First-principles data

| compound | symmetry | system | theory | remark | result |
|---|---|---|---|---|---|
| SrB₂PbO₆ | R3̄ | neutral vacancy on the O sublattice, 40 atoms per supercell, pure elements as reference | vdW-DF-cx | doubtful: it includes the strain energy of another functional's geometry | formation energy 3.18 eV |
| NbPt₁₂Al₃ | P4/mmm | Cd at the Al position (site 2 of 2), 1 out of 6 | HISS | - | density of states within about 0.4 eV of the Fermi level 0.374 states/eV per atom |
| Sc2Mn2Ga2C | C2/m | (100) surface, 13.0 Å film | PBEsol | doubtful | surface energy 2.23 J/m² |
| CsHg₂InSe₄ | I222 | - | HSE06 | - | lattice constant a 6.893 Å; lattice constant b 8.691 Å; lattice constant c 9.614 Å |
| (010)-oriented Cs₂Tl₃Cl₅ surface | C2/m | 4.6 Å thick film | r2SCAN | - | surface energy 0.12 J/m² |
| (110)-oriented Al₂GeSe surface | I4̄2d | 6.1 Å thick film | PBEsol | - | work function 4.93 eV |
| PtNi₆AgAl₈ | Cmmm | - | AM05 | - | density of states within about 0.4 eV of the Fermi level 0.390 states/eV per atom |
| Ti₂Pd | - | (101) thin film, approximately 12 Å thick, with Hf on the outermost Ti sites | HISS | - | calculated band gap 0.00 eV |
| La₂Ni₄SbAs₃ | P4̄m2 | Ga at the Sb position, 1 out of 4 | HSE06 | - | density of states within about 0.4 eV of the Fermi level 0.397 states/eV per atom |
| (112̄0)-oriented LiCrSe₂ surface | R3̄m | 3.7 Å thick film | HISS | - | largest spin moment on one atom 3.219 μB |
| CuSnF₆ | P1̄ | - | r2SCAN | - | largest spin moment on one atom 0.810 μB |
| UWO₄F₄ | - | two-dimensional structure | rVV10+SOC | doubtful: the cell and its end members may not have kept one structure | energy of mixing from UO2F2 and WO2F2 as such sheets 9.806 meV/atom |
| Mn2IrCo2CuAl2 | P-4m2 | - | PBEsol+DMFT | - | calculated band gap 0.00 eV |
| Co2Cu5 | I4/mmm | - | PBEsol | - | elastic constant C13 157.0 GPa; elastic constant C33 230.4 GPa; elastic constant C44 107.5 GPa; largest spin moment on one atom 1.518 μB; Poisson's ratio (Hill average) 0.322; longitudinal speed of sound in a polycrystal 5.470 km/s |
| (112̄0)-oriented Nb₄B₂SnGe surface | P6̄m2 | 4.9 Å thick film | HISS | doubtful | density of states within about 0.2 eV of the Fermi level 0.276 states/eV per atom |
| InAsO4 | Cmcm | - | PBEsol+D3 | - | calculated widest gap near the Fermi level 1.413 eV; calculated gap between filled and empty levels 1.413 eV |
| BaAu2SiSe4 | I222 | (001) surface, 4.1 Å film | TM | - | electron affinity 3.33 eV |
| PtPd₆Ag₂ | C2/m | - | EAM (force field) | - | lowest optical phonon at the zone centre (negative if imaginary) 71.59 cm⁻¹ |
| Cd2Sn2PSb3 | C2 | - | PBEsol | - | bulk modulus 47 GPa |
| (100)-oriented PdF₄ surface | Fdd2 | 6.9 Å thick film | PBEsol | - | mean distance to the nearest neighbour 1.885 Å; distance between the film's outermost nuclei 6.680 Å; shortest distance between two atoms 1.843 Å |
| ordered In₀.₂₅Ga₀.₇₅N | Pmm2 | neutral vacancy on the Ga sublattice (site 1 of 2), 32 atoms per supercell, pure elements as reference | HSE06 | doubtful: it includes the strain energy of another functional's geometry | formation energy 7.68 eV |
| NbPtGe | P21/m | (010) surface, 7.8 Å film | r2SCAN | - | surface energy 1.89 J/m² |
| Ca2MnSnSe4 | P2/m | neutral Mn vacancy, 32-atom cell | r2SCAN | - | mean outward shift of the defect site's first shell of neighbours 0.177 Å; largest shift of a host atom 0.209 Å |
| PtTe | R3̄m | Se at the Te position, 1 out of 26 | MVS | - | density of states within about 0.4 eV of the Fermi level 0.416 states/eV per atom |
| ordered InTe₀.₅Se₀.₅ | P3̄m1 | - | rMS-RPBEl | - | calculated smallest direct gap 0.482 eV |
| USAs | P4/nmm | neutral As interstitial, 24-atom cell | PBEsol | - | density of states within about 0.4 eV of the Fermi level 1.643 states/eV per atom; spin polarisation near the Fermi level 64.84 %; net spin moment of the cell 15.35 μB; largest spin moment on one atom 1.710 μB |
| CoCuCrS₄ | P222 | - | HSE06 | doubtful: it includes the strain energy of another functional's geometry | energy of mixing from Cu2CrS4 and Co2CrS4 in the P-42m structure -34.33 meV/atom |
| La₃Si₂N₃O₄ | I4̄m2 | neutral vacancy on the La sublattice (12-fold site), 60-atom supercell | HSE06 | doubtful | net spin moment of the cell 2.999 μB |
| (100)-oriented LaCoBN surface | P4/nmm | 16.6 Å thick film | PBEsol | - | work function 3.08 eV |
| (010)-oriented RbGaP surface | C2/m | 5.9 Å thick film | PBEsol | - | ionization energy 2.69 eV |
| (101)-oriented tetragonal TlS surface | I4/mcm | 5.1 Å thick film | LDA | - | electron affinity 3.83 eV |
| InGa3As2Sb2 | Pmm2 | neutral Ga vacancy (site 1 of 2), 32-atom cell, from the pure elements | PET-OMat-S (machine-learned potential) | - | formation energy 2.07 eV |